compound & system & method & remark & lower limit of log10 of the uptake-rate ratio Cu(111)/HfO$_{2}$ at 250 °C & upper bound of log_10(r_Cu(111)/r_HfO$_{2}$), r = uptake rate, at 250 °C \\
\hline
bare Cu(111) versus amorphous HfO2 with 6.7 OH per nm² & initial uptake of MoO2Cl2 after the inhibitor (dimethylamino)trimethylsilane (100 Pa; a full layer wherever it stays), precursor at 10 Pa & transition-state theory on rev-vdW-DF2//r²SCAN+rVV10 (no better than guessing on published processes) & this method missed its lab check on sticking probabilities; first steps on ideal surfaces, not a film's selectivity; one patch of a glass that a learned potential made; the limits are for a further step that takes 1 s or no time; this approach missed its lab check on selectivity & -1.0 & 5.0 \\